Computed values

Compound  Case  Method  Remark  Initial-state O 1s binding-energy shift (relative to its element's mean in the defect-free film) [eV]  Initial-state O 1s binding-energy shift (relative to the same atom without the defect) [eV]
non-crystalline InGaZnO4 formed by cooling at 270 kelvin per picosecond  O atom (bonded to 2 In and 2 Zn; 3.83 Å from the defect) at interstitial H (charge -1; as a hydroxyl; nearest metals Zn at 2.4 Å, Zn at 2.4 Å, In at 2.5 Å, Ga at 2.6 Å and In at 2.6 Å)  r2SCAN meta-GGA  not checked against measurements; a learned potential made the glass; metals trap two of the electrons, and in HSE06 such forms are almost never as stable as charge +1; without the cell's charged background, about 0.2 eV higher per unit of positive charge; with the core hole its sign may differ  -0.08  -0.32
amorphous In-Ga oxide (In:Ga = 1:1)  O atom (bonded to 4 In; 3.54 Å from the defect) at an O vacancy holding one H (charge -1; as H on metal; the missing O was bonded to 4 In; nearest metals In at 2.1 Å, In at 2.3 Å, In at 2.3 Å, In at 2.6 Å and Ga at 3.1 Å)  r2SCAN meta-GGA  not checked against measurements; a learned potential made the glass; it may ionize in a larger cell; metals trap two of the electrons, and in HSE06 such forms are almost never as stable as charge +1; without the cell's charged background, about 0.2 eV higher per unit of positive charge; with the core hole its sign may differ  0.25  0.02
In-Ga-Zn oxide (amorphous, 4:1:1 metal atomic ratio)  O atom (bonded to 2 In and 1 Ga; 2.82 Å from the defect) at interstitial H (charge -1; as H on metal; nearest metals In at 1.9 Å, In at 2.1 Å, In at 2.9 Å, In at 3.0 Å and Zn at 3.4 Å)  r2SCAN meta-GGA  not checked against measurements; a learned potential made the glass; usually not the lowest form at this charge; without the cell's charged background, about 0.2 eV higher per unit of positive charge; with the core hole its sign may differ  0.07  -0.24
a-GaZnO (Ga:Zn = 1:2)  O atom (bonded to 2 Ga and 2 Zn; 3.47 Å from the defect) at an O vacancy (charge 0; the missing O was bonded to 1 Ga and 3 Zn; nearest metals Zn at 1.5 Å, Ga at 1.7 Å, Zn at 2.0 Å, Zn at 3.1 Å and Zn at 3.2 Å)  r2SCAN meta-GGA  not checked against measurements; a learned potential made the glass; with the core hole its sign may differ  -0.02  -0.03
In-Ga-Zn oxide (amorphous, 1:3:2 metal atomic ratio)  O atom (bonded to 1 Ga and 2 Zn; 3.33 Å from the defect) at an O vacancy (charge +2; the missing O was bonded to 3 Ga; nearest metals Ga at 1.7 Å, Ga at 1.9 Å, Zn at 3.1 Å, Zn at 3.3 Å and Ga at 3.4 Å)  r2SCAN meta-GGA  not checked against measurements; a learned potential made the glass; includes a lasting rearrangement of the glass; without the cell's charged background, about 0.2 eV higher per unit of positive charge; with the core hole its sign may differ  -0.14  -0.15
In-Ga-Zn oxide (amorphous, 1:1:2 metal atomic ratio)  O atom (bonded to 2 In and 1 Ga; 3.39 Å from the defect) at an O vacancy (charge +2; the missing O was bonded to 2 Ga and 1 Zn; nearest metals Ga at 2.1 Å, Zn at 2.4 Å, Zn at 3.1 Å, Ga at 3.2 Å and Zn at 3.5 Å)  r2SCAN meta-GGA  not checked against measurements; a learned potential made the glass; without the cell's charged background, about 0.2 eV higher per unit of positive charge; with the core hole its sign may differ  0.09  0.22
amorphous In-Ga oxide (In:Ga = 3:1)  O atom (bonded to 2 In and 1 Ga; 3.70 Å from the defect) at interstitial H (charge +1; as a hydroxyl; nearest metals In at 2.6 Å, In at 2.7 Å, In at 2.8 Å, Ga at 2.9 Å and In at 3.5 Å)  r2SCAN meta-GGA  not checked against measurements; a learned potential made the glass; without the cell's charged background, about 0.2 eV higher per unit of positive charge; with the core hole its sign may differ  0.19  0.03
In-Ga-Zn oxide (amorphous, 1:1:4 metal atomic ratio)  O atom (bonded to 1 In and 3 Zn; 2.78 Å from the defect) at an O vacancy (charge +2; the missing O was bonded to 1 In and 3 Zn; nearest metals Zn at 1.9 Å, Zn at 2.1 Å, In at 2.2 Å, Zn at 2.5 Å and Zn at 3.6 Å)  r2SCAN meta-GGA  not checked against measurements; a learned potential made the glass; without the cell's charged background, about 0.2 eV higher per unit of positive charge; with the core hole its sign may differ  0.55  0.50
amorphous In-Ga-Zn oxide (In:Ga:Zn = 1:2:1)  O atom (bonded to 2 Ga and 1 Zn; 3.67 Å from the defect) at an O vacancy holding one H (charge -1; as H on metal; the missing O was bonded to 1 In, 2 Ga and 1 Zn; nearest metals Ga at 1.8 Å, In at 2.0 Å, In at 2.2 Å, Zn at 2.5 Å and In at 3.2 Å)  r2SCAN meta-GGA  not checked against measurements; a learned potential made the glass; the structure isn't a minimum in HSE06; metals trap two of the electrons, and in HSE06 such forms are almost never as stable as charge +1; without the cell's charged background, about 0.2 eV higher per unit of positive charge; with the core hole its sign may differ  -0.44  -0.27
In-Ga-Zn oxide (amorphous, 2:1:2 metal atomic ratio)  O atom (bonded to 2 Ga and 1 Zn; 3.91 Å from the defect) at interstitial H (charge -1; as H on metal; nearest metals Ga at 1.6 Å, Ga at 2.1 Å, Zn at 2.9 Å, Ga at 3.2 Å and Ga at 3.2 Å)  r2SCAN meta-GGA  not checked against measurements; a learned potential made the glass; usually not the lowest form at this charge; without the cell's charged background, about 0.2 eV higher per unit of positive charge; with the core hole its sign may differ  -0.16  0.14
amorphous Ga2O3  O atom (neighbours Ga at 1.84 Å (which has 4 O), Ga at 1.90 Å (4 O), Ga at 2.01 Å (5 O); 3.74 Å from the defect) at interstitial H (charge -1; as H on metal; nearest metals Ga at 1.5 Å, Ga at 1.9 Å, Ga at 2.9 Å, Ga at 3.2 Å and Ga at 3.3 Å)  r2SCAN meta-GGA  not checked against measurements; a learned potential made the glass; usually not the lowest form at this charge; without the cell's charged background, about 0.2 eV higher per unit of positive charge; with the core hole its sign may differ  0.08  -0.83
a-InZnO (In:Zn = 5:1)  O atom (bonded to 5 In; to 4 In without the defect; 3.05 Å from the defect) at an O vacancy (charge +2; the missing O was bonded to 3 In and 1 Zn; nearest metals Zn at 2.5 Å, In at 2.6 Å, In at 2.7 Å, In at 2.7 Å and In at 3.0 Å)  r2SCAN meta-GGA  not checked against measurements; a learned potential made the glass; without the cell's charged background, about 0.2 eV higher per unit of positive charge; with the core hole its sign may differ  0.26  0.37